DFT results

| Formula | Space group | System | Theory | Substitution energy E_sub [eV] |
|---|---|---|---|---|
| Pb3Ga3Ge2SbO14 | P321 | Sc substituting for Pb, 1 in 6 | PET-OMat-S (machine-learned potential) | -4.2 |